Calculated properties

LaYFe2Ge2Si4 (space group Amm2), on the lattice of LaYRu2Ge2Si4 by HSE06 hybrid DFT → density of states within about 0.2 eV of the Fermi level 0.324 states/eV per atom
Au1 Cu1 Sn1 (space group I4/mmm, No. 139) by optB88-vdW → density of states within about 0.2 eV of the Fermi level 0.327 states/eV per atom
1T-VTe₂ (space group P-3m1, No. 164), -1.5% (0001) biaxial strain by HSE06+D3(BJ) → density of states within about 0.2 eV of the Fermi level 0.376 states/eV per atom, spin polarisation near the Fermi level 44.91 %, largest spin moment on one atom 1.834 μB, energy relative to the unstrained cell 2.783 meV/atom, mean in-plane stress, positive in tension -1.330 GPa
Mo2 Ta1 Ti1 (space group F-43m, No. 216) by r²SCAN+SOC → density of states within about 0.2 eV of the Fermi level 1.084 states/eV per atom, mean Fermi velocity 5.220 10⁵ m/s
Fe1 Mn1 Zn4 (space group P4/mmm, No. 123) by MN15-L → density of states within about 0.2 eV of the Fermi level 0.310 states/eV per atom, spin polarisation near the Fermi level -26.51 %, largest spin moment on one atom 4.001 μB
ordered Hf₀.₅Ti₁.₅CN (space group I4/mmm, No. 139) by HSE06 hybrid DFT → density of states within about 0.2 eV of the Fermi level 0.248 states/eV per atom
In3 Sc2 Sr1 (space group P4/mmm, No. 123) by TM → density of states within about 0.2 eV of the Fermi level 0.723 states/eV per atom
Au5 Cd1 (space group P-62m, No. 189) by DFT-LDA → density of states within about 0.2 eV of the Fermi level 0.274 states/eV per atom
Pd2 Ta5 (space group I4/mmm, No. 139), +2.4% (001) biaxial strain by PBEsol+SOC → density of states within about 0.2 eV of the Fermi level 0.924 states/eV per atom
C1 Mo1 N3 Zr3 (space group Amm2, No. 38) by HSE12s+SOC (remark: doubtful: the k-mesh, or the interpolation on it, may be too coarse) → density of states within about 0.2 eV of the Fermi level 0.241 states/eV per atom
Al4 Cu1 Ru1 (space group R-3m, No. 166) by MS0 → density of states within about 0.2 eV of the Fermi level 0.365 states/eV per atom
Al1 Co2 Si2 (space group P-3m1, No. 164), +1% (0001) biaxial strain by r2SCAN meta-GGA → density of states within about 0.2 eV of the Fermi level 0.298 states/eV per atom, energy relative to the unstrained cell 2.899 meV/atom, mean in-plane stress, positive in tension 3.753 GPa